DFT results

With r2SCAN, we obtain for CaPdAu<sub>11</sub> (C2/m) a plasma energy ħω_p of 5.34 eV, a Fermi velocity v<sub>F</sub> (rms) of 8.90 ×10⁵ m/s, a bulk resistivity × electron mean free path of 16.0 ×10⁻¹⁶ Ω m², an ω<sub>p</sub>,min of 4.27 eV, a ħω_p (max) of 5.82 eV and a ρλ product along the best axis of 13.9 ×10⁻¹⁶ Ω m². With r2SCAN+rVV10, we obtain for K<sub>2</sub>BaMgSb<sub>2</sub> (Pmc2<sub>1</sub>) a ΔE<sub>hull</sub> of 16 meV atom⁻¹, an atomisation energy per atom of 2.78 eV atom⁻¹, a calculated density of 3.78 g cm⁻³ and a spin-orbit-corrected formation energy per atom of -0.870 eV atom⁻¹.